At the r2SCAN+rVV10 level, the reaction Ru(tmm)(CO)3 → Ru(tmm)(CO)2* + CO* (Ru(tmm)(CO)3 = tricarbonyl(trimethylenemethane)ruthenium) at a full inhibitor layer of 1-octanethiol (bound by OctSH → C8H17S* + ½ H2; 5.7 per nm²), less one molecule per cell, on bare Ru(0001) slab (1.57 nm² surface unit cell) (remark: the inhibitors move aside, over an unknown barrier; the reference layer relaxed to a lower form) shows a shorter reacting Ru-C distance at the transition state of 2.67 angstrom, a larger reactive Ru-C separation at the transition state of 3.20 angstrom and a reacting Ru–Ru distance in the transition state of 2.71 angstrom. At the r2SCAN+rVV10 level, the reaction Ru(chd)(CO)3 → Ru(CO)3* + chd* (Ru(chd)(CO)3 = tricarbonyl(1,3-cyclohexadiene)ruthenium) at a full inhibitor layer of 3-hexyne (bound by hexyne → C6H9* + ½ H2; 2.7 per nm²), less one molecule per cell, on bare Cu(111) slab (1.48 nm² surface unit cell) (remark: the inhibitors move aside, over an unknown barrier) shows a d(Ru–C)_TS, shortest of 4 reacting pairs of 3.12 angstrom, a d(Ru–C)_TS, longest of 4 reacting pairs of 4.07 angstrom, an interatomic distance between the reacting ruthenium and copper atoms at the transition state of 2.60 angstrom and an interatomic distance between the reacting carbon and copper atoms at the transition state of 4.70 angstrom.